Calculated properties

At the PBEsol level, HfPdSi (#11) shows a density of electronic states g(E) within roughly 0.4 eV on either side of the Fermi level of 0.314 states/eV per atom. At the PET-OMat-S (machine-learned potential) level, platinum on the iridium site (PtIr) (site 1 of 2) in Sc2Ir3Rh3B4 (#10) (1 out of 6) shows a substitution energy of 0.30 eV. At the HSE12s level, neutral interstitial hydrogen (H_{i}) in Ca5Ge3H (#140) (supercell of 36 atoms) shows a density of electronic states g(E) within roughly 0.4 eV on either side of the Fermi level of 0.384 states/eV per atom. According to HISS, YZr4Ru5 (P4/mmm) has a calculated energy band gap of 0.00 eV. At the r2SCAN level, CaMnNiP2 (#119) (remark: doubtful: it relaxed to a cell whose proportions differ from the given one's by over 8%; without LO-TO splitting) shows a highest-frequency Γ mode without LO–TO splitting of 408 cm-1. At the LDA level, ScCoP(010) (#62) (film 9.3 angstroms in thickness) shows a density of electronic states g(E) within roughly 0.2 eV on either side of the Fermi level of 0.749 states/eV per atom. At the PBEsol level, Ac4CoCl5 (#71) shows a volume of 29.7 Å³ per atom. According to TASK, hafnium on the lanthanum site (HfLa) (14-fold site) in La3Ir2 (#148) (1 out of 18) has a density of electronic states g(E) within roughly 0.4 eV on either side of the Fermi level of 0.717 states/eV per atom. At the r2SCAN level, Ta3Ag2 (I4/mmm) shows a unit-cell parameter a of 3.358 angstrom, a unit-cell edge length c of 15.56 angstrom, a mass density of 14.37 g cm⁻³, a mean nearest-neighbour distance of 2.810 angstrom and a minimum interatomic distance of 2.798 angstrom. At the PBEsol level, KHSe3 (#2) shows a transverse elastic wave velocity in the polycrystal of 1.434 km s⁻¹ and a Debye temperature from elastic constants of 161.8 K. According to r2SCAN, HgSnS (#156) has a volume of 27.4 Å³ per atom. At the r²SCAN+D3(BJ) level, calcium fluorotitanate(001) (#225) (film 16.5 angstroms in thickness) shows an EA of 4.66 eV.